Computed values

## AgPd6Hf (P4/mmm, #123), lithium dopant on a palladium site (Li_Pd) (next to 4 Ag and 8 Pd), 1 out of 24
PBEsol results
density of electronic states g(E) within roughly 0.4 eV on either side of the Fermi level: 0.747 states/eV per atom

## Cr2PbBaO8 (I-4, #82)
PET-MAD-S 1.6 (machine-learned potential) results
highest zone-center phonon frequency of the computed cell: 885.6 1/cm
mixing energy relative to BaCrO4 and PbCrO4 in the I41/a structure: 6.903 meV per atom

## Mg2Pt4AlSi3 (P-4m2), neutral Al-on-Mg antisite, 40-atom cell
r2SCAN results
mean radial displacement of the defect's first coordination shell (positive outward): -0.006 Å
max. displacement of host atoms: 0.124 Å

## BiCaSbO6 (P312, #149)
AM05 results
hole effective mass mh* harmonically averaged over directions: 3.536 m₀
mixing energy relative to CaBi2O6 and CaSb2O6 in the P-31m structure: 4.594 meV per atom

## NbCuK2Se4(010) surface (Fddd, #70), 6.7 Å thick film
PBEsol results
calculated energy gap: 1.58 eV

## tetragonal perovskite potassium manganese fluoride (I4/mcm, #140)
RPA@r²SCAN results
remark: not the ground state; doubtful: it includes the strain energy of another functional's geometry
heat of formation: -3.01 eV atom⁻¹

## Ru5Rh3Co4 (P3m1)
MACE-MPA-0 (machine-learned potential) results
compression modulus: 269 GPa

## WO3 (Pbcn), Ru substituting for W, 1 in 8
LDA results
remark: doubtful: it includes the strain energy of another functional's geometry
ΔE_sub: 6.58 eV

## RbScIn2Cl6 (R3), neutral Cl interstitial, 30-atom cell
LDA results
calculated maximum bandgap in the neighbourhood of the Fermi energy: 1.484 eV
calculated energy separation between the highest filled and lowest empty states: 0.000 eV

## AlCuPtTi(110) surface (F-43m, #216), 4.3 Å thick film
r²SCAN+SOC results
E_surf: 1.81 J/m^2

## AlInZnZr (Pmmm, #47), neutral indium antisite on the aluminum site (In_Al), 32-atom cell, μi = μi(pure element)
LDA results
remark: doubtful: it includes the strain energy of another functional's geometry
formation enthalpy: 0.13 eV

## HgRbBr3 (C2/m, #12)
PET-OMat-S (machine-learned potential) results
heat of formation: -1.13 eV atom⁻¹